{"formula": "PdNi6", "sg": "R-3m", "xc": "MACE-MPA-0 (machine-learned potential)", "cell volume per atom [Å3/atom]": 12}
{"formula": "Cu12Ga3Ge", "sg": "Fmm2", "case": "(100) in-plane biaxial strain of -0.5%", "xc": "DFT (r2SCAN)", "density of states within about 0.4 eV of the Fermi energy [states/eV per atom]": 0.287, "strain energy [meV per atom]": 0.676, "average in-plane stress (tensile positive) [GPa]": -1.447}
{"formula": "zirconium tritelluride (ZrTe3)", "sg": "P4/mmm", "xc": "DFT (LDA)", "calculated band gap Eg [eV]": 0.0, "observed": "ZrTe3 (monoclinic, P21/m): band gap 0 eV (a metal, no gap)"}
{"formula": "IrCu6", "sg": "R-3m", "xc": "SCAN", "remark": "doubtful: it includes the strain energy of another functional's geometry", "enthalpy of formation [eV per atom]": 0.1}
{"formula": "ε-dititanium nitride", "xc": "vdW-DF-cx", "density of states within about 0.2 eV of the Fermi energy [states/eV per atom]": 0.482}
{"formula": "MgHf2Ni9", "sg": "P4/mmm", "xc": "DFT (r2SCAN)", "cell volume per atom [Å3/atom]": 12}
{"formula": "KMgIrCl6", "sg": "P312", "xc": "DFT (PBEsol)", "isotropic aggregate VS [km/s]": 1.696, "Debye temperature derived from elastic moduli [K]": 189.7}
{"formula": "zirconium dioxide (ZrO2)", "sg": "Pca21", "xc": "WC", "calculated band gap Eg [eV]": 3.9, "observed": "ZrO2 (phase not stated): band gap 5.8 eV (gate oxide)"}
{"formula": "ditungsten pentoxide (W2O5)", "sg": "C2/c", "xc": "DFT (PBEsol)", "density of states within about 0.4 eV of the Fermi energy [states/eV per atom]": 0.301}
{"formula": "TiMn2Pt", "sg": "P4/mmm", "case": "up-down-up-down spin configuration", "xc": "DFT (PBEsol)", "magnetization M [Bohr magnetons per atom]": 0.0}
{"formula": "hafnium germanate (HfGeO4)", "sg": "C2/m", "xc": "DFT (r2SCAN)", "remark": "doubtful: two programs disagree under PBEsol", "average nearest-neighbor distance ⟨dNN⟩ [angstrom]": 1.837}
{"formula": "Ti2W3O12", "sg": "Pbcn", "case": "on the lattice of In2W3O12", "xc": "hybrid DFT (HSE06)", "calculated band gap Eg [eV]": 1.9}
{"formula": "YAlPAs", "sg": "Cm", "case": "using the SbAlPAs cell parameters", "xc": "SCAN+rVV10", "calculated minimum vertical band gap [eV]": 0.557}
{"formula": "Ir4Mn", "sg": "C2/m", "case": "P = 2 GPa", "xc": "DFT (PBEsol)", "density of states within about 0.4 eV of the Fermi energy [states/eV per atom]": 0.945, "highest spin magnetic moment among all atomic sites [Bohr magnetons]": 2.183}
{"formula": "C6H3I3", "sg": "P212121", "xc": "rVV10", "remark": "without LO-TO splitting", "maximum zone-center phonon frequency (no LO-TO splitting) [1/cm]": 3107}
{"formula": "Co4Pd3", "sg": "I4/mmm", "xc": "EAM (force field)", "compression modulus [GPa]": 186}
{"formula": "Fe2Ni9Si", "sg": "P4/mmm", "xc": "BEEF-vdW", "enthalpy of formation [eV per atom]": -0.2}
{"formula": "C14H8N2", "sg": "P21", "case": "P = 1.5 GPa", "xc": "r2SCAN+rVV10", "remark": "doubtful: this method may have relaxed the cell to another structure than the given one", "calculated band gap Eg [eV]": 2.5}
{"formula": "ordered Al0.6In0.4N", "sg": "Immm", "xc": "DFT (r2SCAN)", "hole conductivity effective mass (directional harmonic mean) [m₀]": 0.604}
{"formula": "Au8Zn2Ga", "sg": "C2/m", "xc": "DFT (r2SCAN)", "remark": "doubtful: the k-mesh, or the interpolation on it, may be too coarse", "a-axis lattice constant [angstrom]": 14.69, "length of lattice vector b [angstrom]": 4.036, "lattice parameter c [angstrom]": 6.511}
{"formula": "D024 HfPd3", "xc": "MACE-MPA-0 (machine-learned potential)", "remark": "without LO-TO splitting", "maximum zone-center phonon frequency (no LO-TO splitting) [1/cm]": 210}
{"formula": "magnesium hexafluorostannate (MgSnF6)", "sg": "R-3", "case": "P = 10 GPa", "xc": "GW (G₀W₀@r2SCAN)", "calculated minimum vertical band gap [eV]": 10.01}
{"formula": "SrPd2SnP", "sg": "I4mm", "case": "(001) in-plane biaxial strain of -2.4%", "xc": "MACE-MPA-0 (machine-learned potential)", "strain energy [meV per atom]": 3.123, "average in-plane stress (tensile positive) [GPa]": -0.918}
{"formula": "ReWZr2S8", "sg": "P3m1", "xc": "HSE06+D3(BJ)", "density of states within about 0.4 eV of the Fermi energy [states/eV per atom]": 0.248}